DFT results

Crystal, System, Method, Remark, Result
amorphous In-Ga-Zn oxide (In:Ga:Zn = 5:1:3), "Zn atom (bonded to 4 O; 3.47 Å from the defect) at an O vacancy (charge +2; the missing O was bonded to 1 Ga and 2 Zn; nearest metals Zn at 2.4 Å, Zn at 2.5 Å, Ga at 2.7 Å, In at 2.9 Å and Ga at 3.4 Å)", HSE06 on r2SCAN geometries, such values missed their lab check; a learned potential made the glass, ⁶⁷Zn quadrupole coupling constant (C_Q) 33.5 MHz
"monoclinic ZrO2(-111), hydroxylated (4.5 bridging OH per nm²)", "MoCl5 adsorbed on a full inhibitor layer of butylphosphonic acid (bound by BuPO3H2 + OH* → PC4H10O3* + H2O; 4.5 per nm²), less one molecule per cell,, in-plane cell area 1.33 nm², pressure of the gas 10 Pa", transition-state theory on rev-vdW-DF2//r2SCAN+rVV10, not checked against measurements; the reference layer relaxed to a lower form; with estimated vibrations, "common logarithm of the fraction of sites occupied by the intact molecule at equilibrium at 400 °C, disregarding reactions -8.9"
the Al vacancy on Al/Cu-terminated C2/m CuAl(001), "ideal cut, lowest-energy termination, cell with β = 125°", DFT (r2SCAN), this method missed its lab check on pure metals' adatoms; its lowest form is Cu vacancy plus Cu on Al's site; a lower path may exist, "E_m (⊥ [0-10]) 1.80 eV; ΔE_f + ΔE_m for diffusive transport perpendicular to [0-10], stoichiometric crystal at 300 °C 2.74 eV; height of the saddle point above the unreconstructed defect for motion across [0-10] 1.58 eV"
aqueous cleavage of the Si-Cl bond of Si(OSiH3)3-Cl (a cluster model of SiO2 with leftover Cl) by acid hydrolysis with H3O⁺, "associative attack at 1 molar etchant, with 3 more water molecules included explicitly", B3LYP-D4/C-PCM, "this method missed its lab check; probably too high, as the hydronium must stay beside the bond", free energy difference at 25 °C between the two points that fix the ωB97M-V barrier (upper minus lower) 85.5 kJ/mol